Computed values

r2SCAN predicts that GaInO$_6$Zn$_3$ (R3m) has a ρ of 6.13 g cm⁻³ and a cohesive energy per atom of 4.22 eV atom⁻¹.

r2SCAN+rVV10 gives CuAu-type As$_2$GaIn a ρ of 5.51 g cm⁻³, an energy above the convex hull of competing phases of 23 meV per atom and a cohesive energy per atom of 3.33 eV atom⁻¹.

r2SCAN gives Hf$_2$N$_9$Sr$_2$Ta$_4$ (C2/m) an E$_{form}$ of -1.4 eV atom⁻¹.

PBEsol gives PtSnSr (11$\bar{2}$1) (P$\bar{6}$2m) a surface energy γ of 0.8 J/m².

r2SCAN predicts that the (001) surface of Cr3Au2Si6 (Immm) (no spin) has a surface energy γ of 1.0 J/m².

r2SCAN gives raspite (PbWO4) (P21/c) a bulk modulus B of 59 GPa. Measurements on PbWO4 (I41/a) find a bulk modulus of 67 GPa.

r2SCAN predicts that N$_4$NaTa$_3$ (P$\bar{3}$m1) has an E$_{form}$ of -1.1 eV atom⁻¹.

PBEsol gives Al$_2$MgO$_4$ spinel (Fd$\bar{3}$m) a ρ of 3.55 g cm⁻³ and an energy above the convex hull of competing phases of -40 meV per atom. Experimentally, Al2MgO4 (Fd-3m) has a density of 3.6 g/cm³ (spinel, 298 K).